DFT results

crystal & symmetry & case & functional & remark & result \\
\hline
Si4O5N2 on Si(001) & - & Si dangling bond (backed by three Si, a centre of the Pb family) with added H near the interface, 0.9 Å into the Si from interface 1 & r2SCAN & one site in one model; a lower structure may be missing; the same calculation in HSE06 missed its lab check & ΔE$_{rxn}$ for passivation (ref. molecular H$_{2}$, E$_{F}$ at Si midgap, neg. = exothermic) -0.87 eV \\
H-adsorbed Ir(100) (θ = 13.6 H/nm², initially adsorbate-free surface) & - & removal of one surface atom as Ir(g), 1.18 nm² cell & rev-vdW-DF2//r2SCAN+rVV10 & not checked against measurements; an upper bound & removal energy at the easiest site found, with any ligands taken from the surface 8.81 eV \\
reaction MoO$_{2}$Cl$_{2}$* + Si* → MoO$_{2}$Cl* + SiCl* on Si-terminated tetragonal MoSi$_{2}$(112) & - & - & harmonic transition-state theory on RPBE//rev-vdW-DF2 & the surface itself rearranges & log10 of the site-normalized forward rate constant in s⁻¹ at unit coverages, 200 °C 7.2; log10 of the site-normalized forward rate constant in s⁻¹ at unit coverages, 300 °C 8.2; log10 of the site-normalized forward rate constant in s⁻¹ at unit coverages, 400 °C 8.9; lg(k$_{rev}$/s⁻¹) at 300 °C, site-normalised, unit coverages 1.5 \\
aqueous oxidation of the Si-As bond of Si(OH)3-AsH2 (a cluster model of arsenic-doped silicon) by H2O2 & - & 3 further explicit waters, etchant at 1 mol/L, multistep oxidation & LC-ωPBE-D3(BJ)/SMD//B3LYP-D4 & this method missed its lab check; the change with temperature is unreliable & per-bond log10 TST rate (rate in s⁻¹) for 1 M etchant at T = 80 °C -5.1 \\
Ru atom occupying an Ta site in amorphous Ta$_{4}$N & - & mean over sites & RPBE on r2SCAN geometries & not checked against measurements; a learned potential made the glass & formation energy of the substitutional atom, bulk Ru and Ta references 0.08 eV \\
[Ga(CH$_{3}$N$_{5}$)(OH)(H$_{2}$O)$_{4}$]2+ (solvent: water) & - & octahedral, singlet, ligand bound by 1 ring N, protonated at ring N; ligand, in any protonation state: 5-aminotetrazolate & B3LYP-D4/C-PCM with no outer waters & - & O–H bond length of the H with the most positive partial charge 0.973 angstrom; E$_{ZPE}$ 471.9 kJ mol⁻¹; coordination number of the Ga center 6 \\
HI on the bare RuAl(110) surface & - & coverage 1.00 per nm², reacted: split into I (on Ru) and H (on Ru), 1 I-H bond opened & rev-vdW-DF2 & the same calculation in r2SCAN+rVV10 missed its lab check; other products may be lower & reactive adsorption energy relative to the gas-phase molecule (negative = exothermic) -2.85 eV \\
aqueous reaction with reactants HF and SiF(NH$_{2}$)$_{3}$ and products NH$_{3}$ and SiF$_{2}$(NH$_{2}$)$_{2}$ & - & undissociated molecules at 1 mol/L in pure water, no explicit solvent & ωB97M-V/SMD//B3LYP-D4 & checked against only a few measurements; the continuum hydrates HF too weakly & reaction Gibbs energy Δ$_{r}$G at 25 °C -84.9 kJ mol⁻¹; E$_{el}$(products) − E$_{el}$(reactants) -87.7 kJ mol⁻¹ \\
a-HfO$_{2}$ with an OH site density of 6.7 sites/nm² & - & H2 adsorbed on a full inhibitor layer of butylphosphonic acid (bound by BuPO3H2 + OH* → PC4H10O3* + H2O; 3.3 per nm²), 1.19 nm² cell & r2SCAN+rVV10 & one patch of a glass that a learned potential made & difference in cell dipole moment, after minus before adsorption (positive if its positive end points outward) 0.00 e Å; zero-point vibrational energy correction to E$_{ads}$ 0.01 eV; ΔS$_{ads}$ (harmonic, 250 °C, 1 bar) -40 J/(mol K) \\
β-Ga2O3 & C2/m & C on O's site, charge +1, spin 1/2, on the O site with 3 Ga at a mean 1.87 Å, about Cs symmetry, nucleus: O with 4 Ga at 1.91 to 2.07 Å, 2.73 Å from the atom with the most spin, mean of 2 alike & HSE06 & this charge is never the stable one & principal component of A(¹⁷O) with the smallest absolute value -3.70 MHz; intermediate-magnitude principal value of the ¹⁷O hyperfine tensor -3.85 MHz; principal component of A(¹⁷O) with the largest absolute value -18.3 MHz; core-polarization contribution to the ¹⁷O isotropic hyperfine coupling constant 3.84 MHz \\
In-Ga-Zn oxide (amorphous, 3:1:1 metal atomic ratio) & - & Ga atom (bonded to 4 O at 1.81 to 1.87 Å), defect-free, quenched sample 2 & r2SCAN & such values missed their lab check; a learned potential made the glass & quadrupole interaction constant C_Q of the ⁷¹Ga nucleus -20.5 MHz; EFG asymmetry parameter η 0.30 \\
Al(N(CH$_{3}$)$_{2}$)(ads) → Al(ads) + N(CH$_{3}$)$_{2}$(ads) on W(110) & - & - & rev-vdW-DF2 & this method puts whole depositions too far uphill & energy change of the surface reaction, each species adsorbed on its own -0.13 eV \\